MACE-MPA-0 (machine-learned potential) run on (0001) trigonal Fe2Al surface [P-3m1], 5.1 Å thick film finished: specific surface energy = 2.39 J/m^2
r²SCAN run on trigonal Sc2C [P-3m1], Re-for-Sc substitution, 1 out of 18 finished: average DOS within approximately ±0.4 eV of the Fermi level = 0.770 states/eV per atom
N12-SX run on (100) tetragonal Hg3STe2 surface [I-4m2], 4.5 Å thick film finished: electron affinity = 3.69 eV
r²SCAN run on HfNi2ZnAl4 [I4/mmm], W substituting for Hf, 1 in 4 finished: lattice parameter a = 3.948 Å, cell length c = 14.25 Å, mean distance between the dopant and its 12 nearest neighbours = 2.804 Å, relative change in volume per atom = -2.208 %
GGA-PBEsol run on tetragonal MgMnAu14 [P4/mmm], neutral H interstitial, 32-site supercell finished: average DOS within approximately ±0.4 eV of the Fermi level = 0.339 states/eV per atom, DOS spin polarization near EF = -17.13 %, total spin moment per cell = 8.828 μB, maximum spin magnetic moment on a single atom = 4.158 μB
GGA-PBEsol run on Pd5Sn [R32] (remark: without LO-TO splitting) finished: maximum zone-center phonon frequency (no LO-TO splitting) = 211 cm^-1
r²SCAN run on tetragonal HgFeC4N4S4 [I-4], neutral C antisite on the N site, 28-site supercell finished: average DOS within approximately ±0.4 eV of the Fermi level = 0.139 states/eV per atom, DOS spin polarization near EF = -99.68 %, total spin moment per cell = 8.999 μB, maximum spin magnetic moment on a single atom = 3.713 μB
optPBE-vdW run on (101) tetragonal Ti2V2Ir surface [I4/mmm], 11.9 Å thick film finished: average DOS within approximately ±0.2 eV of the Fermi level = 1.028 states/eV per atom
MACE-MPA-0 (machine-learned potential) run on rhombohedral BaLaNO [R3m] (remark: doubtful: the cell is unstable against strain in DFT) finished: C44 = 33.28 GPa, νH = 0.289, longitudinal sound velocity vl (polycrystalline) = 4.701 km s⁻¹, polycrystalline transverse sound velocity = 2.562 km s⁻¹, Debye temperature from elastic constants = 313.4 K
SCAN run on Cu2OCl2 [Fddd], S substituting for Cl, 25% S finished: average DOS within approximately ±0.4 eV of the Fermi level = 0.521 states/eV per atom
HSE run on wurtzite AlN, Nb-for-Al substitution, 1 out of 24 (remark: doubtful: differences from other cells or methods may come from unequal k-meshes, smearings or other settings) finished: maximum spin magnetic moment on a single atom = 0.994 μB
HSE run on orthorhombic AuCu14Zn [Amm2], neutral C interstitial, 48-atom cell, chemical potentials of the pure elements (remark: doubtful: it includes the strain energy of another functional's geometry) finished: E_f = 3.06 eV
HISS run on orthorhombic V3O7 [Pmmn] (remark: doubtful) finished: theoretical max. energy gap near EF = 3.049 eV
r²SCAN+rVV10 run on La2Pd3NiGa2 [P3m1], neutral Ni-on-Ga antisite (next to 3 Ni and 3 Pd), 32-atom cell, from the pure elements finished: E_f = 1.22 eV
HSE run on (101) tetragonal Rh2NiAl3 surface [P4/mmm], 11.2 Å thick film (remark: doubtful: it includes the strain energy of another functional's geometry) finished: specific surface energy = 2.50 J/m^2
PET-MAD-S 1.6 (machine-learned potential) run on Sc2HfGa [P4/mmm] finished: ΔEf = -0.30 eV atom⁻¹
HSE12s run on 1T-TiSe2 (remark: doubtful: the average over energy may be far from the value at the Fermi level itself, and can even change the other way) finished: average DOS within approximately ±0.4 eV of the Fermi level = 0.130 states/eV per atom
r²SCAN run on trigonal GaAl5As3Sb3 [P3m1], P-for-As substitution (next to 1 Al and 3 Ga), 1 out of 12 finished: lattice parameter a = 4.187 Å, cell length c = 20.54 Å, mean distance between the dopant and its 4 nearest neighbours = 2.457 Å, relative change in volume per atom = -0.434 %
HSE run on (11-20) rhombohedral Pd3Ge4 surface [R-3m], 7.9 Å thick film finished: average DOS within approximately ±0.2 eV of the Fermi level = 0.359 states/eV per atom
r²SCAN run on MgAl2Se2Te2 [C2] finished: conduction-band effective mass = 0.31 m_e
r²SCAN run on Pd4Al7Co [Immm], close pair finished: maximum spin magnetic moment on a single atom = 2.041 μB
HSEsol run on monoclinic Hf3TiS2Se6 [C2], two-dimensional crystal, layer count 1 finished: theoretical direct gap Eg,dir = 0.908 eV
HISS run on YAl, slab model of the (001) surface, around 11 angstroms thick, outermost aluminum swapped out for gallium finished: average DOS within approximately ±0.2 eV of the Fermi level = 0.579 states/eV per atom
HISS run on (11-20) trigonal Pt2ZnGe2 surface [P-3m1], 8.6 Å thick film finished: average DOS within approximately ±0.2 eV of the Fermi level = 0.212 states/eV per atom